Simulation summary

r²SCAN+rVV10 predicts that one N2 molecule in La₂Si₂O₇ with an amorphous structure (TS geometry at one supercell's bottleneck, centred 1.74 Å from the nearest atom of the empty host, with a closest N–O contact of 2.43 Å) (remark: a learned potential made the glass; bonds of the glass change; what the saddle joins is unconfirmed; a lower path may be missing; the top is approximate, as no saddle converged) has a rigid-host harmonic ω_max of the guest of 2450 cm-1, a 2nd highest harmonic frequency of the guest (host atoms fixed) of 360 cm-1, a harmonic wavenumber ν̃ of the 3rd highest guest mode in a rigid glass matrix of 310 cm-1, a guest harm. vib. freq. (4th highest, glass fixed) of 280 cm-1 and a guest harm. vib. freq. (5th highest, glass fixed) of 240 cm-1.
G0W0@ωB97X-D3(BJ)//ωB97X-D3(BJ) predicts that gaseous AlCl2(SMe) (name: dichloro(methanethiolato)aluminium) (remark: not checked against measurements) has a binding energy of occupied level 8, counted from the highest, with levels of like energy grouped of 15.1 eV, a binding energy of occupied level 9, counted from the highest, with levels of like energy grouped of 15.4 eV, a binding energy of occupied level 10, counted from the highest, with levels of like energy grouped of 15.8 eV, a binding energy of occupied level 11, counted from the highest, with levels of like energy grouped of 20.8 eV, a binding energy of occupied level 12, counted from the highest, with levels of like energy grouped of 24.5 eV and a binding energy of occupied level 13, counted from the highest, with levels of like energy grouped of 25.3 eV.
DFT-r2SCAN predicts that an O atom (of a hydroxyl; neighbours In at 2.16 Å (which has 6 O), In at 2.23 Å (5 O), In at 2.51 Å (6 O); H at 0.988 Å; 0.99 Å from the defect) at interstitial H (charge +1; as a hydroxyl; nearest metals Ga at 2.6 Å, In at 2.6 Å, In at 2.8 Å, In at 3.0 Å and In at 3.3 Å) in amorphous In-Ga-Zn oxide (In:Ga:Zn = 4:1:1) (remark: such values missed their lab check; a learned potential made the glass; the structure isn't a minimum in HSE06; includes a lasting rearrangement of the glass; the sign means little, as η is near 1) has a ¹⁷O quadrupole coupling C_Q (eQV_zz/h) of -4.89 MHz and a quadrupole asymmetry parameter η of 0.87.
DFT-r2SCAN predicts that an oxygen interstitial (Oᵢ) in cubic yttria (spin-polarized, total moment 0 μB at charge state +2 and 1 μB at charge state +1) (remark: the carrier changes its orbital on the way; one vibration describes it poorly; one charge would lose its carrier to a band; the host also self-traps holes; such barriers missed their lab check, and real ones can be far lower) has a ΔE_b for hole capture, q = +1 (classical, from potential energy curves along the configuration coordinate) of 1.60 eV.
TASK predicts that near-interface oxygen vacancy in a-Y₂O₃/a-SiO₂ (at a depth of 4.3 Å in amorphous SiO₂ from interface 1, 2-fold coordinated by Si) (remark: one site in one model; a metastable level in HSE06; the same calculation in HSE06 missed its lab check) has an E(+1/0) − E_V, with E_V of amorphous Y₂O₃ of 0.42 eV.
r²SCAN+rVV10 predicts that a 5-atom Rh cluster on clean h-La₂O₃(0001) (most stable of the structures adsorbed flat) has a minimum intra-cluster Rh-Rh bond length of 2.44 Å, a d_min to surface O of 2.04 Å, an overall charge state of the cluster from Bader charge analysis of -0.13 e, a cluster net spin magnetic moment from Hirshfeld analysis of 6.7 Bohr magnetons and a cluster–support adhesion energy, E_adh (gas-phase cluster fixed in the adsorbed geometry as reference, positive for binding) of 6.86 eV.
LDA on r²SCAN+rVV10 geometries gives an unsupported w-ZnO(101̄0) film (P6_3mc, 6 cation layers) (2×1 cell with bare faces: 1 Mg substituted for Zn, 34 Å² cell, dopant layer = outermost cation layer) (remark: not checked against measurements) a solution energy (taking up rock-salt MgO and giving off wurtzite ZnO) of 0.258 eV per Mg and a doping-induced change in the vacuum level difference (dopant-side surface minus opposite surface) of 0.00 eV.
DFT-HSE06 predicts that molybdenum at the germanium position (Mo_Ge) in rutile germania [P4₂/mnm] (charge +1, spin 1/2, about D2h symmetry) has a total net spin on germanium atoms of 0.05 electrons, a total net spin on molybdenum atoms of 0.82 electrons and a total net spin on oxygen atoms of 0.12 electrons.
binary-encounter-Bethe (BEB) theory on G0W0 levels//ωB97X-D3(BJ) predicts that gaseous SnCl2(OMe) (name: dichloro(methoxo)tin) (remark: not checked against measurements) has an energy of the electron-impact ionisation cross-section maximum of 70 eV.
DFT-r2SCAN predicts that cation-codoped polar orthorhombic HfO₂ containing La (6.25% of cation sites) and V (6.25% of cation sites) (fully relaxed, one Hf₂₈La₂V₂O₆₄ special quasirandom structure (SQS), single-domain, x_1 along the long axis and x_3 along P, with P referenced to fluorite) (remark: not checked against measurements) has an elastic stiffness C11 of 283 GPa, an elastic stiffness C22 of 357 GPa, an elastic stiffness C33 of 374 GPa, an elastic stiffness C23 of 128 GPa, an elastic stiffness C13 of 92 GPa and an elastic stiffness C12 of 108 GPa.
r²SCAN+rVV10//rev-vdW-DF2 gives Al-terminated D0₂₃-ZrAl₃(110) with adsorbed Al(N(CH₃)₂)(C₂H₅)₂ (remark: the same calculation in rev-vdW-DF2 missed its lab check on binding energies; some starts fell apart, so it may be short-lived) a harmonic Gibbs free energy of adsorption at 10 Pa and 200 °C of -0.81 eV, a harmonic Gibbs free energy of adsorption at 10 Pa and 300 °C of -0.49 eV and a harmonic Gibbs free energy of adsorption at 10 Pa and 400 °C of -0.18 eV.
HSE06 on r²SCAN geometries predicts that an O atom (bonded to 1 In, 1 Ga and 2 Zn; to 1 In, 1 Ga and 1 Zn without the defect; 2.92 Å from the defect) at an O vacancy holding two H (charge +2; as one H on metal and a hydroxyl; the missing O was bonded to 2 Ga and 1 Zn; nearest metals Ga at 1.6 Å, Zn at 2.7 Å, Ga at 2.8 Å, Ga at 2.8 Å and Ga at 3.1 Å) in amorphous mixed oxide of indium, gallium and zinc in the atomic proportions 1:2:1 (remark: such values missed their lab check; a learned potential made the glass) has a ¹⁷O quadrupole coupling C_Q (eQV_zz/h) of -2.93 MHz.
CCSD(T)//ωB97X-D3(BJ) predicts that NbH₃F₂ + H₂ → NbH₄F + HF (gas-phase protonolysis) (remark: the same calculation in ωB97M-V missed its lab check on transition metals' reaction enthalpies) has a reaction enthalpy ΔH_r (298 K) of 219.6 kJ mol⁻¹.
r²SCAN on HSE06 geometries gives the lanthanum-hydrogen pair (La_Zr–Hᵢ) in tetragonal zirconium orthosilicate [I4₁/amd] (charge +2, spin 1, about C1 symmetry, nucleus: O with 1 Si at 1.64 Å and 2 Zr at 2.15 to 2.79 Å, with the most spin) (remark: the defect's images may have set the spin's place) a ¹⁷O quadrupole coupling constant of -8.90 MHz and a Voronoi atomic spin population ρ of 0.526 electrons.
HSE06-D3(BJ)//r²SCAN+rVV10 predicts that the reaction MgCl* + F* + SiCl4(g) → MgCl2* + SiFCl3(g) at a top Mg atom (originally bonded to 3 O and 3 F) on fluorinated MgO(111), with 13.1 F per nm² (lateral cell area of 1.22 nm²) (remark: not checked against measurements; a state may be metastable) has a ΔE_uptake of the ligand of 0.21 eV.
r²SCAN+rVV10 predicts that a periodic (111) heterostructure of alternating BaTiO₃ and BaSnO₃ perovskite layers (1/1 cation-layer stacking, stress-free) (remark: not checked against measurements) has a ΔE vs. 0.5 BaTiO₃ (perovskite) + 0.5 BaSnO₃ (perovskite) of -24.0 meV per formula unit.